First-principles data

[r2SCAN+rVV10] tetragonal Ag3Hg2In3Te8 (No. 81), (1 1 0) face, top layer AgHg2InTe4, then Ag2In2Te4, from the bulk band edges: VBM depth below vacuum = 5.17 eV
[HSE06 hybrid DFT] triclinic HfTi3O8 (No. 2), (0 1 -1) face, top layer TiO, then half a plane of O and 2 O, from the bulk band edges: VBM depth below vacuum = 8.45 eV
[HSE06 hybrid DFT] monoclinic Ca2MnWO6 (No. 14), (0 1 0) face, top layer O, then O, from the bulk band edges: VBM depth below vacuum = 6.10 eV
[r2SCAN+rVV10] CsP7 (Pbcm), (110) surface, ending in P over 3 P (out of 7 P), half a plane of P, 2 P, 2 P, half a plane of P, 4 P (out of 7 P) and 2 Cs, from the bulk band edges: VBM depth below vacuum = 5.77 eV
[r2SCAN+rVV10] tetragonal Ag2HgSnS4 (No. 121), (0 0 1) face, top layer half a plane of Ag, then 2 S, from the bulk band edges: VBM depth below vacuum = 5.34 eV
[r2SCAN+U+rVV10] monoclinic Rb2WCl6 (No. 12), (2 0 -1) face, top layer RbCl3, then W, from the bulk band edges: VBM depth below vacuum = 6.04 eV
[HSE06 hybrid DFT] orthorhombic Ba2SiS4 (No. 62), (0 1 0) face, top layer half a plane of S, then Ba2SiS2, from the bulk band edges: VBM depth below vacuum = 6.27 eV
[r2SCAN meta-GGA] triclinic AlVO4 (No. 2), (0 1 0) face, top layer O, then AlO (out of Al2VO2), V, O, O and O, from the bulk band edges: VBM depth below vacuum = 8.32 eV